Calculated properties

the aqueous cleavage of the Ge-Sn bond of GeH2(OH)-SnH3 (a cluster model of GeSn) by F⁻, 3 further explicit waters, etchant at 1 mol/L, direct path with no adduct by r2SCAN-D4/SMD//B3LYP-D4 (remark: this method missed its lab check; the change with temperature is unreliable) -> log10 of the reaction rate per bond in 1/s from the Eyring equation at 80 °C with 1 M etchant -4.3
reactant complex of the gas-phase abstraction Co(tmeda)Cl2 + O → Co(CH3N(CH2)CH2CH2N(CH3)CH3)Cl2 + OH, quartet; tmeda: tetramethylethylenediamine by ωB97X-D3(BJ) -> d(C–H) for the bond broken by the reaction 1.09 Å, MBO of the C–H bond that breaks in the reaction 0.94, separation of the oxygen and hydrogen atoms between which the reaction forms a bond 2.45 Å, O-H Mayer bond order (bond formed by the reaction) 0.00
regular C-C bond with an added Cl atom near the SiO<sub>2</sub>/polar-face 4H-SiC interface (model 4), 1.1 Å into the 4H-SiC from interface 1, the Si face, (0001), of 4H-SiC against SiO2 by HSE (remark: one site in one model; the passivant doesn't stay bonded at the defect; the defect moves or rebonds away from this site; this method missed its lab check) -> C-13 A<sub>iso</sub> for the atom with the most unpaired spin in the 0 charge state 116.0 MHz
cyclo[C(CH<sub>3</sub>)CH<sub>2</sub>CH<sub>2</sub>CH<sub>2</sub>CH<sub>2</sub>]* → cyclo[C(CH<sub>3</sub>)CH<sub>2</sub>CH<sub>2</sub>CH<sub>2</sub>CH]* + H* on Hf/N-terminated HfN(100) by rev-vdW-DF2 (remark: this method missed its lab check) -> transition-state energy relative to the adsorbed reactant 1.16 eV
amorphous Ga2O3, O atom (bonded to 3 Ga; 2.71 Å from the defect) at an O vacancy holding one H (charge +1; as H on metal; the missing O was bonded to 3 Ga; nearest metals Ga at 1.9 Å, Ga at 2.1 Å, Ga at 2.1 Å, Ga at 3.0 Å and Ga at 3.2 Å) by r²SCAN (remark: not checked against measurements; a learned potential made the glass; without the cell's charged background, about 0.2 eV higher per unit of positive charge; with the core hole its sign may differ) -> O 1s binding energy shift in the initial-state approximation, relative to the O mean in the pristine film 0.01 eV, initial-state O 1s core-level binding energy shift relative to the same atom in the defect-free structure 0.05 eV
pre-reactive complex for the protonolysis reaction Sn(CH<sub>3</sub>)(OH)<sub>3</sub> + H<sub>2</sub>O → Sn(OH)<sub>4</sub> + CH<sub>4</sub> in the gas phase, singlet by ωB97X-D3(BJ) -> separation of the hydrogen and carbon atoms between which the reaction forms a bond 3.67 Å, H-C Mayer bond order (bond formed by the reaction) 0.00
hafnium zirconate [Pc], F-Ga pair (F<sub>O</sub>–Ga<sub>Hf</sub>), polar orthorhombic phase, Hf and Zr in alternate (001) planes, charge +1, spin 1/2, on the O site with 2 Hf and 1 Zr at a mean 2.11 Å, about C1 symmetry, nucleus: F with 1 Hf at 2.08 Å and 1 Zr at 2.21 Å, part of the defect, 2.66 Å from the atom with the most spin by HSE (remark: a lower, rearranged state exists) -> net spin within the atom's Voronoi cell 0.003 electrons, atomic p spin population ρ<sub>p</sub> (PAW sphere) 0.004 electrons
monoclinic hafnium dioxide [P2<sub>1</sub>/c], C-Ta pair (C<sub>O</sub>–Ta<sub>Hf</sub>), charge +3, on the O site with 3 Hf at 2.04 to 2.14 Å by r²SCAN (remark: such values missed their lab check) -> ΔE<sub>B</sub>(O 1s) w.r.t. perfect bulk (initial-state approx., 1 atom, 1.5 Å from defect center) 2.44 eV, ΔE<sub>B</sub>(O 1s) w.r.t. perfect bulk (initial-state approx., 1 atom, 1.7 Å from defect center) 2.43 eV, ΔE<sub>B</sub>(O 1s) w.r.t. perfect bulk (initial-state approx., 1 atom, 2.3 Å from defect center) 1.41 eV, ΔE<sub>B</sub>(O 1s) w.r.t. perfect bulk (initial-state approx., 1 atom, 2.4 Å from defect center) 1.25 eV, ΔE<sub>B</sub>(O 1s) w.r.t. perfect bulk (initial-state approx., 1 atom, 2.6 Å from defect center) 1.22 eV, ΔE<sub>B</sub>(O 1s) w.r.t. perfect bulk (initial-state approx., 1 atom, 2.8 Å from defect center) 1.05 eV